{"formula": "ordered Hf2Te0.5S0.5", "sg": "Amm2, orthorhombic", "xc": "HSE06", "calculated band gap [eV]": 0.0}
{"formula": "Ni4Ru3Al", "sg": "Pmmm, orthorhombic", "xc": "PBEsol", "volume [Å³/atom]": 12}
{"formula": "neptunium phosphide", "sg": "Fm-3m, cubic", "xc": "LDA (VWN)", "mean Fermi velocity [10⁵ m/s]": 0.903, "spin polarisation near the Fermi level [%]": 86.04, "largest spin moment on one atom [μB]": 3.189, "measured": "ordered moment 1.8 μB (NaCl type, for Np, smaller of two moments in 3+3- structure)"}
{"formula": "Nb6Re7", "sg": "R-3m, rhombohedral", "xc": "PET-OMat-S (machine-learned potential)", "shear modulus (Hill average) [GPa]": 70.97, "Young's modulus (Hill average) [GPa]": 194.7, "elastic constant C11 [GPa]": 371.9, "elastic constant C12 [GPa]": 213.2, "elastic constant C13 [GPa]": 191.2, "elastic constant C33 [GPa]": 340.7}